fluorite-type strontium chloride, S_Cl defect, substitution level 1/16 | DFT (PBE) | total spin magnetic moment of the cell: 0.998 Bohr magnetons | highest spin magnetic moment among all atomic sites: 0.440 Bohr magnetons
Cs3La3Si2I4 (Cc), neutral Si vacancy (site 1 of 2), 24-atom cell | AM05 | total spin magnetic moment of the cell: 1.998 Bohr magnetons | highest spin magnetic moment among all atomic sites: 0.519 Bohr magnetons
Cs2AgYCl6 (I4/mmm), S substituting for Cl, 1 in 18 | DFT (PBEsol) | total spin magnetic moment of the cell: 1 Bohr magnetons | highest spin magnetic moment among all atomic sites: 0.377 Bohr magnetons
cubic cerium dialuminide (#227), Ce_Al× defect, 24-atom host supercell | DFT (PBEsol) | total spin magnetic moment of the cell: 5.274 Bohr magnetons | highest spin magnetic moment among all atomic sites: 0.498 Bohr magnetons
NiO (R-3m), Cr substituting for Ni, 1 in 14 | PBE+U (remark: doubtful) | total spin magnetic moment of the cell: 2 Bohr magnetons
HfZr4O10 (I4/mmm), Y substituting for Zr (site 1 of 2), 25% Y | DFT (PBE) (remark: doubtful) | total spin magnetic moment of the cell: 0.408 Bohr magnetons | highest spin magnetic moment among all atomic sites: 0.112 Bohr magnetons
trigonal GeBiSb3Te7 (#156), Sb_i× defect, 36-atom host supercell | DFT-LDA (remark: doubtful) | total spin magnetic moment of the cell: 0.001 Bohr magnetons | highest spin magnetic moment among all atomic sites: 0.000 Bohr magnetons
MgZn3O4 (I-42m), neutral Zn vacancy (site 2 of 2), 32-atom cell | DFT (PBEsol) | total spin magnetic moment of the cell: 1.982 Bohr magnetons | highest spin magnetic moment among all atomic sites: 0.320 Bohr magnetons
calcite-type GaBO3 (R-3c), neutral B vacancy, 40-atom cell | DFT (PBE) | total spin magnetic moment of the cell: 3 Bohr magnetons | highest spin magnetic moment among all atomic sites: 0.744 Bohr magnetons
rhombohedral Cd2SSe (#160), Va_Cd× defect (next to 1 S and 3 Se), 28-atom host supercell | DFT (PBEsol) (remark: doubtful) | total spin magnetic moment of the cell: 0.487 Bohr magnetons | highest spin magnetic moment among all atomic sites: 0.045 Bohr magnetons
trigonal In3GaTe2Se2 (#156), In_Te× defect (next to 3 In), 32-atom host supercell | PBE+D3 (remark: doubtful) | total spin magnetic moment of the cell: 0.001 Bohr magnetons | highest spin magnetic moment among all atomic sites: 0.000 Bohr magnetons
tetragonal CsKH2F4 (#97), Va_Cs× defect, (001)-oriented, in-plane biaxial strain of -1.5%, supercell size 32 atoms | PBE+D3 | total spin magnetic moment of the cell: 1 Bohr magnetons | highest spin magnetic moment among all atomic sites: 0.089 Bohr magnetons
tetragonal GaBSb2 (#115), B_i× defect, 64-atom host supercell | DFT (PBE) (remark: doubtful: the moment doesn't fit the electron count, so bands are partly filled on this k-mesh) | total spin magnetic moment of the cell: 0.634 Bohr magnetons | highest spin magnetic moment among all atomic sites: 0.048 Bohr magnetons
orthorhombic Ga2Al2SbPAs2 (#42), Va_P× defect, 32-atom host supercell | DFT-LDA (remark: doubtful) | total spin magnetic moment of the cell: 0.404 Bohr magnetons | highest spin magnetic moment among all atomic sites: 0.108 Bohr magnetons
trigonal Mo4S4SeTe3 (#156), vanadium at the Mo position (next to 6 S), x_V = 8.33% | DFT-LDA (remark: doubtful) | total spin magnetic moment of the cell: 0.000 Bohr magnetons | highest spin magnetic moment among all atomic sites: 0.000 Bohr magnetons
cubic magnesium cobalt sulfide (#227), Cu_i× defect, 28-atom host supercell | DFT (PBE) (remark: doubtful: the moment doesn't fit the electron count, so bands are partly filled on this k-mesh) | total spin magnetic moment of the cell: 0.717 Bohr magnetons | highest spin magnetic moment among all atomic sites: 0.403 Bohr magnetons
InGaAl2O6 (R3), neutral In vacancy, 40-atom cell | DFT (PBEsol) | total spin magnetic moment of the cell: 2.999 Bohr magnetons | highest spin magnetic moment among all atomic sites: 0.397 Bohr magnetons
Li2TiMoO6 (R3), Zn substituting for Li (6-fold site), 25% Zn | PW91 (remark: doubtful) | total spin magnetic moment of the cell: 1 Bohr magnetons | highest spin magnetic moment among all atomic sites: 0.498 Bohr magnetons
rhombohedral Al5PAs3Sb (#160), Va_Al× defect (next to 4 As), 40-atom host supercell | LAK (remark: doubtful: the moment doesn't fit the electron count, so bands are partly filled on this k-mesh) | total spin magnetic moment of the cell: 1.222 Bohr magnetons | highest spin magnetic moment among all atomic sites: 0.285 Bohr magnetons
trigonal Zn2SeS (#156), Fe_Zn defect (next to 3 S and 1 Se), substitution level 1/16 | DFT (PBEsol) | total spin magnetic moment of the cell: 4 Bohr magnetons | highest spin magnetic moment among all atomic sites: 3.106 Bohr magnetons
PbCdTe2, neutral Te-on-Cd antisite in a sheet, 36-atom cell | PBE+D3(BJ) (remark: doubtful: the moment doesn't fit the electron count, so bands are partly filled on this k-mesh) | total spin magnetic moment of the cell: 0.869 Bohr magnetons | highest spin magnetic moment among all atomic sites: 0.170 Bohr magnetons
monoclinic InGaPAs (#8), Si_P defect (next to 3 Ga and 1 In), substitution level 1/8 | DFT (r2SCAN) (remark: doubtful) | total spin magnetic moment of the cell: 0.322 Bohr magnetons | highest spin magnetic moment among all atomic sites: 0.025 Bohr magnetons
orthorhombic calcium iridate (#63), Va_O× defect (4-fold site), 30-atom host supercell | DFT (PBE) (remark: doubtful) | total spin magnetic moment of the cell: 2.436 Bohr magnetons
trigonal W4Se7Te (#156), P_Se defect (site 7 of 7), substitution level 1/21 | rev-vdW-DF2 (remark: doubtful) | total spin magnetic moment of the cell: 0.223 Bohr magnetons | highest spin magnetic moment among all atomic sites: 0.035 Bohr magnetons
orthorhombic In2AlAs2Sb (#44), Va_Al× defect, 30-atom host supercell | DFT-LDA (remark: doubtful: the moment doesn't fit the electron count, so bands are partly filled on this k-mesh) | total spin magnetic moment of the cell: 0.886 Bohr magnetons | highest spin magnetic moment among all atomic sites: 0.176 Bohr magnetons
hexagonal hafnium carbide (#186), Va_Hf× defect (site 1 of 2), 32-atom host supercell | DFT (PBE) (remark: doubtful: the moment doesn't fit the electron count, so bands are partly filled on this k-mesh) | total spin magnetic moment of the cell: 1.193 Bohr magnetons | highest spin magnetic moment among all atomic sites: 0.091 Bohr magnetons
orthorhombic GaAlPAs (#25), Ga_As× defect, 32-atom host supercell | DFT (r2SCAN) (remark: doubtful) | total spin magnetic moment of the cell: 0.222 Bohr magnetons | highest spin magnetic moment among all atomic sites: 0.049 Bohr magnetons
K2NiF4-type Sr2MnO4, Va_Mn× defect, 28-atom host supercell | DFT (PBE) (remark: doubtful) | total spin magnetic moment of the cell: 0.273 Bohr magnetons | highest spin magnetic moment among all atomic sites: 2.131 Bohr magnetons
wurtzite aluminum nitride, Pb_Al defect, 6.25% Pb-doped, under +1% (0001) epitaxial strain | DFT (PBEsol) | total spin magnetic moment of the cell: 0.969 Bohr magnetons | highest spin magnetic moment among all atomic sites: 0.165 Bohr magnetons
monoclinic silicon diselenide (#15), Cl_Se defect, substitution level 1/24 | PBE+D3(BJ) (remark: doubtful) | total spin magnetic moment of the cell: 0.327 Bohr magnetons | highest spin magnetic moment among all atomic sites: 0.036 Bohr magnetons
ordered inverse spinel zinc orthotitanate, Va_Ti× defect, 28-atom host supercell | PBEsol+U (remark: doubtful) | total spin magnetic moment of the cell: 4 Bohr magnetons
BaH2 (Pnma), La substituting for Ba, 1 in 8 | DFT (r2SCAN) (remark: doubtful) | total spin magnetic moment of the cell: 0.384 Bohr magnetons | highest spin magnetic moment among all atomic sites: 0.052 Bohr magnetons